First-principles data

rev-vdW-DF2 run on dissociation of adsorbed H₂O into adsorbed OH and H on F-precovered Mo(321) (10.8 F atoms per nm²), surface cell area 1.11 nm² (remark: this method missed its lab check on clean surfaces' barriers; the barrier may be too high, as the path starts above the reactants' lowest state; the layer rearranges into a higher form than its reference, and a lower one may exist) finished: transition-state energy relative to the adsorbed reactant = 0.74 eV, activation energy of the reverse reaction from the separately adsorbed products = 1.58 eV, ETS − E(gas-phase reactant) = 0.31 eV
RPBE//rev-vdW-DF2 run on the reaction Ru(EtCp)(dmpd)* → Ru(CH3C(CH2)CHC(CH2)CH2)(EtCp)* + H* on Ru(10-15) precovered with 5.9 NH per nm², 1.69 nm² cell, dmpd: 2,4-dimethylpentadienyl (remark: the layer rearranges into a higher form than its reference, and a lower one may exist; the barrier may be far too high, as the path may not begin at the reactant's lowest pose; the search may have missed a lower arrangement of the layer; the reactant is unbound in this method, so this means little) finished: transition-state energy relative to the adsorbed reactant = 2.02 eV
rev-vdW-DF2 run on the reaction SiH2OC(CF3)(CHC(CF3)(O))* → SiHOC(CF3)(CHC(CF3)(O))* + H* on Rh(100) (remark: this method missed its lab check; the saddle is mainly another motion than the bond's breaking; further bonds break past the saddle) finished: transition-state energy relative to the adsorbed reactant = 0.02 eV
optB88-vdW//rev-vdW-DF2 run on elementary step Ir(hfac)(CO)₂* → Ir(hfac)(CO)* + CO* on B-precovered Ir(211) (2.2 B/nm²), 1.82 nm² cell, hfac: hexafluoroacetylacetonate (remark: the same calculation in rev-vdW-DF2 missed its lab check on clean surfaces' barriers) finished: transition-state energy relative to the adsorbed reactant = 0.23 eV, ETS − E(gas-phase reactant) = -3.18 eV